We ran PBEsol on FrNa₂Bi (No. 59) and found that its formation energy is -0.4 eV per atom.